Calculated properties

Calculations on the oxidative addition CuCl(g) + HBr(g) → CuHBrCl(g) with transition-state theory with Eckart tunneling on ωB97M-V//ωB97X-D3(BJ) (remark: this method missed its lab check on rates; needs a change of spin, so may be far slower; may be far slower at low pressure; a path in another spin may be far faster) yield a log10 of the triplet-channel high-pressure limiting rate coefficient in cm³ molecule⁻¹ s⁻¹ at 100 °C of -44.8, a log10 of the triplet-channel high-pressure limiting rate coefficient in cm³ molecule⁻¹ s⁻¹ at 200 °C of -37.7, a log10 of the triplet-channel high-pressure limiting rate coefficient in cm³ molecule⁻¹ s⁻¹ at 300 °C of -33.0 and a log10 of the triplet-channel high-pressure limiting rate coefficient in cm³ molecule⁻¹ s⁻¹ at 400 °C of -29.6.

With r2SCAN+rVV10, we obtain for one Sr atom on defect-free freestanding single-layer GaSe (at its adsorption site) (remark: this method missed its lab check) a vertical distance from the sheet midplane of 4.27 Å.

With rev-vdW-DF2, we obtain for adsorbed SiH₂Cl₂ on the clean (001) face of tetragonal W₂N (isostructural with β-Mo₂N) (coverage 0.68 per nm², reacted: split into SiCl (on W), 2 × H (on W) and Cl (on W), 2 Si-H and 1 Si-Cl bonds opened) (remark: the same calculation in r2SCAN+rVV10 missed its lab check; the surface is metastable, as it has a lower form; other products may be lower) a ΔE_ads, reactive, from the gas phase (exothermic < 0) of -4.20 eV.

With HSE06 on r2SCAN geometries, we obtain for a Zn atom (bonded to 4 O; 3.78 Å from the defect) at an O vacancy with one H 3.4 Å away (charge -1; as H on metal; the missing O was bonded to 1 Ga and 2 Zn; the metals nearest to the vacant site are Zn at 1.6 Å, Zn at 1.7 Å, Zn at 2.1 Å, Zn at 2.2 Å and Zn at 3.3 Å) in a-In–Ga–Zn–O with cation ratio In:Ga:Zn = 1:1:4 (remark: such values missed their lab check; a learned potential made the glass; it may ionize in a larger cell; metals trap two of the electrons, and in HSE06 such forms are almost never as stable as charge +1; includes a lasting rearrangement of the glass) a ⁶⁷Zn quadrupolar coupling constant C_Q of -22.6 MHz.